Calculated properties

[r²SCAN] cubic SrTiO3 in Pm-3m, Ag on Ti's site: Ag–O nearest-neighbour bond length for charge -2 = 2.09 Å, off-centre displacement of the Ag atom at charge -2 = 0.00 Å, Ag–O nearest-neighbour bond length for charge -3 = 2.16 Å, off-centre displacement of the Ag atom at charge -3 = 0.12 Å
[PBEsol on r2SCAN+rVV10 geometries] a (100) superlattice of anatase TiO2 and SnO2, 2 and 1 cation planes in turn, stress-free, space group Imma, the ideal anatase cell's axes (remark: this method missed its lab check): ε∞ along a = 5.73, ion-clamped dielectric constant along b = 5.55, cc component of the high-frequency dielectric tensor ε∞ = 5.51
[LAK ΔSCF on r2SCAN geometries] amorphous In-Ga-Zn oxide (In:Ga:Zn = 3:2:1), O atom (neighbours Ga at 1.88 Å (which has 4 O), Ga at 1.95 Å (5 O), In at 2.18 Å (6 O), Zn at 2.22 Å (5 O); 3.56 Å from the defect) at interstitial H (charge -1; as H on metal; nearest metals Ga at 1.6 Å, Zn at 1.8 Å, Ga at 2.9 Å, Ga at 3.2 Å and In at 3.4 Å) (remark: not checked against measurements; a learned potential made the glass; usually not the lowest form at this charge; without the cell's charged background, about 0.2 eV higher per unit of positive charge): O 1s core-level shift (CLS) from the mean O binding energy in the pristine film = 0.24 eV
[r²SCAN] polar Pca2₁ phase of HfO2 with 12.5 cat.% La and compensating vacancies on 3.12% of O sites, (001)-oriented film, ε = +2% (biaxial), one Hf28La4O62 special quasirandom structure, monodomain, x1 along the long cell axis, x3 along P referenced to fluorite (remark: not checked against measurements; the polar phase is strongly distorted): piezoelectric tensor component e33 = -1.35 C/m2, piezoelectric tensor component e31 = -2.19 C/m2, piezoelectric tensor component e32 = -2.05 C/m2, piezoelectric tensor component e15 = -0.12 C/m2, piezoelectric tensor component e24 = 0.15 C/m2
[detailed balance with unit sticking on rev-vdW-DF2] SiH4 adsorbed on Si/Ti-terminated C54-TiSi2(131) (axes a < b < c) (remark: this method missed its lab check on binding energies; some starts fell apart, so it may be short-lived): log10 k_des (s⁻¹) at 200 °C = 4.5, log10 k_des (s⁻¹) at 300 °C = 6.4, log10 k_des (s⁻¹) at 400 °C = 7.8
[r2SCAN ΔSCF on HSE06 geometries] amorphous Al2O3/amorphous SiO2 heterostructure, O atom (bonded to 3 Al at 1.80 to 2.09 Å; 3.9 Å from the defect's centre; 2.7 Å into the amorphous Al2O3 from the interface) at interstitial H (charge +1; 0.1 Å into the amorphous Al2O3 from the interface) in a stack (remark: atoms' shifts narrowly missed their lab check; one small model of the interface; includes a wider rearrangement of the stack): EB(O 1s, with defect) − EB(O 1s, same atom without defect) = 1.34 eV
[optB88-vdW//rev-vdW-DF2] CH2* dissociation to CH* + H* on the RuAl(110) surface exposing both Al and Ru (remark: not checked against measurements): reaction energy E_rxn, non-interacting separate adsorbates = -0.60 eV
[optB88-vdW//rev-vdW-DF2] SiH3CH3* → SiH2CH3* + H* step on PtSi(011) with Si termination, axes b < a < c, and 17.7 Pt per nm² preadsorbed, slab area 1.58 × 10⁻¹⁴ cm² per cell (remark: the same calculation in rev-vdW-DF2 missed its lab check on clean surfaces' barriers; no saddle was found on the path): Ea,app along the proposed path (gas-phase reactant as reference) = -0.47 eV, gas-referenced peak energy of the proposed pathway relative to that on the bare surface = -0.53 eV
[ωB97M-V//ωB97X-D3(BJ)] gas-phase formation of Sn(OH)3Cl and HCl from Sn(OH)2Cl2 and H2O by protonolysis (remark: this method missed its lab check on activation energies; the saddle lies below the separated products): H(TS) − H(separated reactants) at 298 K on the singlet (S = 0) surface = 35.7 kJ mol⁻¹
[ωB97M-V//ωB97X-D3(BJ)] the gas-phase dissociative ionization e⁻ + Pt(CO)3(PMe3) → Pt(CO)3 + PMe3⁺ + 2 e⁻ (remark: not checked against measurements): thermochemical threshold at 0 K = 8.99 eV
[harmonic transition-state theory on RPBE//rev-vdW-DF2] elementary step SiH4* → H* + SiH3* on an Si-terminated MnP-type RhSi(011) slab (lattice setting b < a < c) carrying 12.6 preadsorbed Si per nm², slab area 1.58 × 10⁻¹⁴ cm² per cell (remark: the search may have missed a lower arrangement of the layer): log10 of the reverse reaction rate per site in s⁻¹ at unit coverages and 300 °C = 2.1, base-10 logarithm of the reactive sticking coefficient at 300 °C = -7.4
[HSE06 on r2SCAN geometries] amorphous InZnO_x (In/Zn = 1/1), O atom (bonded to 3 In and 1 Zn; 3.28 Å from the defect) at interstitial H (charge -1; as a hydroxyl; nearest metals Zn at 2.5 Å, Zn at 2.7 Å, In at 2.8 Å, In at 2.8 Å and In at 3.0 Å) (remark: such values missed their lab check; a learned potential made the glass; it may ionize in a larger cell; metals trap two of the electrons, and in HSE06 such forms are almost never as stable as charge +1; the sign means little, as η is near 1): ¹⁷O quadrupole coupling constant (C_Q) = -2.67 MHz
[rev-vdW-DF2] hydroxylated (101) face of α-cristobalite SiO2 with 4.9 OH nm⁻² present as single silanols, band of the O-H stretch of weakly hydrogen-bonded OH bonded to Si (the higher in wavenumber of 2 such; 2 modes per cell) at the reacting site before the step O-H* + SiMe3(NEt2) → O-SiMe2(NEt2)* + CH4, computational cell 1.6 nm² in area (remark: such values missed their lab check in r2SCAN+rVV10): mean harmonic wavenumber weighted by IR intensity = 3622 cm⁻¹
[rev-vdW-DF2] the reaction Al(N(CH3)2)3* → Al(N(CH3)2)2* + N(CH3)2* on Al/Ni-terminated NiAl(110) precovered with 1.2 iPr-dad per nm², 1.64 nm² cell, iPr-dad: 1,4-diisopropyl-1,4-diazabutadiene (remark: this method missed its lab check on clean surfaces' barriers): intrinsic activation energy of the surface step, from the adsorbed reactant = 0.92 eV, transition-state energy relative to that on the clean surface, both referenced to the gas phase = 0.73 eV
[DD-PBE0 on HSE06 geometries] monoclinic ZrO2, pair made of Cl replacing O and an O monovacancy, charge +2, spin 1/2, on the O site with 3 Zr at a mean 2.09 Å and the O site with 3 Zr at a mean 2.09 Å, about C1 symmetry, nucleus: Cl with 4 Zr at 2.43 to 3.01 Å and 4 O at 2.70 to 2.77 Å, part of the defect, 3.88 Å from the atom with the most spin (remark: the isotropic part lacks core polarization): ³⁵Cl isotropic hyperfine coupling constant = 36.6 MHz, anisotropic ³⁵Cl hyperfine parameter b (A∥ = a + 2b) = 3.70 MHz
[HSE06 ΔSCF] amorphous Al2O3 on amorphous InGa3Zn2O8, O atom (bonded to 1 O at 1.48 Å and 2 In at 2.07 to 2.44 Å; 2.8 Å from the defect's centre; 5.8 Å into the amorphous InGa3Zn2O8 from the other interface) at interstitial O (charge 0; 6.4 Å into the amorphous InGa3Zn2O8 from the interface) in a stack (remark: atoms' shifts narrowly missed their lab check; one small model of the interface; includes a wider rearrangement of the stack; atoms move off their sites): EB(O 1s, with defect) − EB(O 1s, same atom without defect) = 1.55 eV
[PBEsol on HSE06 geometries] cubic BN, pair made of S replacing N and a B monovacancy, q = +1, S = 1/2, approximate Cs symmetry (remark: may be spin-contaminated): net spin magnetization summed over all B sites = 0.07 electrons, net spin magnetization summed over all N sites = 0.89 electrons, net spin magnetization summed over all S sites = 0.05 electrons
[HSE] C-type Y2O3, pair made of Si replacing Y and Si replacing Y, charge +1, spin 1/2, on the Y site with 6 O at a mean 2.28 Å and the Y site with 6 O at a mean 2.28 Å, about C1 symmetry, nucleus: O with 4 Y at 2.24 to 2.29 Å, 4.23 Å from the atom with the most spin (remark: this charge is never the stable one): PAW-sphere p spin population of the atom = 0.012 electrons
[GGA-PBEsol] amorphous InGaZnO4 with 6.9 OH per nm², band of the Ga-O stretch of O bonded to Al, Ga and In (mixed with the Al-O stretch of O bonded to Al, Ga and In; skeletal bend at In bonded to five O; one mode per cell) at the reacting site before the step O-H* + O-AlMe2* → (O)2AlMe* + CH4 (earlier: AlMe3 monomer binds at O-H and loses Me as CH4), 1.2 nm² cell (remark: one small patch, and a learned potential made the glass): mean bond distance of the stretching bonds = 1.818 Å
[r2SCAN+rVV10] lanthanum and niobium co-doped ZrO2, antipolar orthorhombic phase (Pbca), at 6.25% and 6.25% of cation sites, respectively, εxx = εyy = -2% referred to the polar phase's (001) plane, this phase's own lowest-energy orientation, one SQS realization, Zr28La2Nb2O64: O effective coordination number = 3.3, average bond length lav of O = 2.146 Å
[r2SCAN+rVV10//rev-vdW-DF2] CH2CH2OH adsorbed on Mo(110) precovered with 5.3 I per nm², 1.12 nm² cell (remark: the same calculation in rev-vdW-DF2 missed its lab check on clean surfaces): formation energy taking CH4(g), H2O(g) and H2(g) as reference states = 1.71 eV, ΔE_ads relative to the clean surface (positive = weaker adsorption) = 0.80 eV
[HSE] zinc blende GaAs, pair made of an As-on-Ga antisite defect and a Ga monovacancy, charge -2, spin 1/2, about Cs symmetry, nucleus: As with 2 Ga at 2.47 Å and 1 As at 2.50 Å, 4.36 Å from the atom with the most spin (remark: the isotropic part lacks core polarization; in a test radical the isotropic part was over 25% off the all-electron value): ⁷⁵As hyperfine principal component A1 (ordered by increasing magnitude) = 42.0 MHz, ⁷⁵As principal hyperfine coupling constant of intermediate magnitude = -86.4 MHz, ⁷⁵As hyperfine principal component Azz (largest in magnitude) = -89.3 MHz
[HSE06 on r2SCAN geometries] amorphous phase of In-Ga-Zn-O with 1:2:1 cation stoichiometry, O atom (bonded to 2 In and 1 Zn; 3.22 Å from the defect) at an O vacancy (charge +2; the missing O was bonded to 2 Ga and 2 Zn; nearest metals Ga at 2.1 Å, Zn at 2.2 Å, Zn at 2.5 Å, Ga at 2.6 Å and Ga at 3.4 Å) (remark: such values missed their lab check; a learned potential made the glass): ¹⁷O quadrupole coupling constant (C_Q) = 5.36 MHz
[rev-vdW-DF2] (001) facet of monoclinic HfO2 hydroxylated to 7.6 bridging OH sites per nm², band of the bend of OH bonded to two Hf (the 2nd highest in wavenumber of 4 such; one mode per cell) at the reacting site after the step O-H* + MoO2Cl2 → O-MoO2Cl* + HCl, computational cell 1.1 nm² in area (remark: not checked against measurements; the product may have lower forms): IR band intensity per simulation cell (electric field along the surface normal) = 0.2 km/mol
[r2SCAN on HSE06 geometries] alpha-Al2O3, Ir interstitial, charge +2, spin 1/2, about Ci symmetry, nucleus: Al with 6 O at 1.78 to 2.15 Å, 2.29 Å from the atom with the most spin, mean of 2 alike (remark: the isotropic part lacks core polarization): a_iso(²⁷Al) = -8.10 MHz, ²⁷Al dipolar hyperfine coupling b (A∥ = a_iso + 2b) = 0.86 MHz
[HSE] 4H-SiC, pair made of Mg replacing Si and Mg replacing Si, hexagonal and quasi-cubic Si sites, net spin 2 μB at charge 0 and 3 μB at charge -1, metastable configuration at charge 0 (remark: may be a broken-symmetry spin state; the spin is unsure; such barriers missed their lab check, and real ones can be far lower): non-radiative hole-capture barrier by Marcus theory, starting from charge state -1 = 0.09 eV
[r2SCAN+rVV10] polar orthorhombic (Pca21) ZrO2 with Y on 3.12% of the cation sites and Cl on 1.56% of the anion sites, stress-free, one quasi-random Zr31YO63Cl cell: orientationally averaged static dielectric constant, clamped cell = 25.1, low-frequency dielectric constant along [100], the long axis, at constant strain = 21.6, κ along b (static, fixed strain) = 26.9, εcc(0) at fixed strain, c being the polar axis = 26.9
[PW6B95-D3(BJ) on a saddle from the learned potential OrbMol-v2] reaction of MoI4 with Si2H6 to form Mo(SiH3)I3 and SiH3I in the gas phase (remark: not checked against measurements; DFT didn't confirm this saddle): triplet transition-state electronic energy versus separated reactants = 61.6 kJ mol⁻¹
[HSE06 on r2SCAN geometries] amorphous phase of In-Ga-Zn-O with 2:3:1 cation stoichiometry, O atom (bonded to 3 Ga; to 3 Ga and 1 Zn without the defect; 2.38 Å from the defect) at an O vacancy holding one H (charge +1; as H on metal; the missing O was bonded to 3 In and 1 Ga; nearest metals In at 2.3 Å, In at 2.4 Å, Ga at 2.4 Å, In at 2.5 Å and Ga at 2.8 Å) (remark: such values missed their lab check; a learned potential made the glass): ¹⁷O quadrupole coupling constant (C_Q) = 5.96 MHz
[HSE06 on r2SCAN geometries] amorphous Ga-Zn oxide (Ga:Zn = 1:2), Zn atom (neighbours O at 1.94, 1.97, 1.99 and 2.02 Å; nearest metal Zn at 2.72 Å; 4.17 Å from the defect) at an O vacancy with one H 2.1 Å away (charge 0; as H on metal; the missing O was bonded to 1 Ga and 3 Zn; the metals nearest to the vacant site are Ga at 1.7 Å, Zn at 2.1 Å, Zn at 2.4 Å, Zn at 2.4 Å and Zn at 3.3 Å) (remark: a learned potential made the glass; it may ionize in a larger cell; this form is never the stable one in HSE06): atomic s spin population ρs in the PAW sphere = 0.006 electrons, atomic p spin population (PAW sphere) = 0.004 electrons, nd↑ − nd↓ in the atom's PAW sphere = 0.001 electrons
[r2SCAN+rVV10] β-phase Si3N4 (0001) surface functionalized with fluorine at 6.0 atoms/nm² and NH at 6.0 groups/nm², etch step (*N)SiF3 + HCl(g) → *NH + SiClF3(g) (HCl breaking the last Si-N back bond; once the site has reacted with 2 HF), simulation box with 1.50 nm² in-plane area: zero-point energy term ΔZPE in the reaction barrier from the adsorbed state = 0.01 eV, zero-point correction to the barrier measured from the separated reactants = 0.04 eV, vibrational zero-point correction to ΔE_ads of the unreacted molecule = 0.03 eV, zero-point contribution to ΔE_rxn from separated reactants to separated products = 0.12 eV
[harmonic transition-state theory on rev-vdW-DF2] dissociation of adsorbed AlCl3 into AlCl2* and Cl* on Al-terminated Al3Ti(110) bearing 3.6 N(CH3)2 per nm², slab area 1.4 × 10⁻¹⁴ cm² per cell (remark: this method missed its lab check on clean surfaces' barriers; the barrier may be too high, as the path starts above the reactants' lowest state; may be too fast, as any rise to the separated fragments isn't counted): log10(kf/s⁻¹) at 200 °C = -0.9, log10(kf/s⁻¹) at 300 °C = 1.6, log10(kf/s⁻¹) at 400 °C = 3.3, log10 of the reactive sticking coefficient at 300 °C, neglecting site blocking by the layer = -1.0